Calculated properties

r²SCAN ΔSCF gives a Ga atom (with a share of the trapped electrons; neighbours O at 1.94, 2.00, 2.01 and 2.25 Å; nearest metal Ga at 3.10 Å; 1.8 Å from the defect) at an O vacancy (charge 0; the missing O was bonded to 1 In, 1 Ga and 1 Zn; nearest metals Ga at 1.8 Å, In at 2.1 Å, Zn at 2.4 Å, Ga at 2.8 Å and Ga at 3.2 Å) in amorphous InGaZnO4 (remark: not checked against measurements; a learned potential made the glass; it may ionize in a larger cell) a core-level Ga 2p binding-energy shift (relative to its element's mean in the defect-free film) of -0.45 eV.